With DFT-r2SCAN, we obtain for NaMn4SbSe3 in Imm2 a heat of formation of -0.70 eV per atom.

Calculations on KCuZrTe3 in Cmcm with mBJ yield a theoretical TB-mBJ bandgap of 0.00 eV.

With DFT-r2SCAN, we obtain for MnNi$_{4}$P in P3m1, #156 a V/N of 11.3 Å^3/atom.

With DFT-PBE, we obtain for BaFe2O4 in P-31m a net magnetic moment μ of 0.00 Bohr magnetons per atom.

Calculations on BaHg2Sn2 in I4/mmm with the RPA on formation and cohesion (on PBEsol's orbitals) yield a cohesive energy E$_{coh}$ from ACFDT-RPA of 2.19 eV per atom.

With DFT-r2SCAN, we obtain for Sr$_{2}$La$_{6}$O$_{11}$ in C2/m, #12 a D$_{calc}$ of 5.90 g cm⁻³ and an atomization energy per atom of 6.55 eV per atom.

With DFT-PBE, we obtain for EuIn$_{2}$ in Cmmm, #65 a heat of formation of -0.41 eV per atom.

Calculations on CsCuHg$_{2}$I$_{6}$ in P2$_{1}$, #4 with r2SCAN+rVV10 yield a V/N of 39.5 Å^3/atom.

With r2SCAN+D4, we obtain for CuBr in P6$_{2}$22, #180 a heat of formation of -0.24 eV per atom. Experiment gives CuBr (F-43m) a formation enthalpy of -104.6 kJ/mol (298 K).

Calculations on NeTl$_{2}$Ca$_{3}$O$_{4}$ in P$\bar{3}$m1, #164 with DFT-r2SCAN yield a heat of formation of -2.13 eV per atom.

Calculations on RaBaPo$_{2}$ in R$\bar{3}$m, #166 with DFT-r2SCAN yield a D$_{calc}$ of 6.66 g cm⁻³, a formation energy with respect to competing phases of 2 meV per atom and an atomization energy per atom of 3.79 eV per atom.

Calculations on Ba$_{3}$Ho$_{4}$O$_{9}$ in R32, #155 with DFT-HSE06 yield a heat of formation of -3.30 eV per atom.

With DFT-r2SCAN, we obtain for LiRh$_{8}$ in P$\bar{3}$m1, #164 (spin polarisation off) a heat of formation of -0.01 eV per atom.

Calculations on NiIBr in P6$_{3}$mc, #186 with r2SCAN+rVV10 yield a V/N of 26.2 Å^3/atom.

Calculations on NaSnF$_{3}$ in P6$_{3}$mc, #186 with HSE06+D3 yield a theoretical band gap of 5.32 eV.

With DFT-PBE, we obtain for ScTiAs in I4/mmm a net magnetic moment μ of 0.00 Bohr magnetons per atom.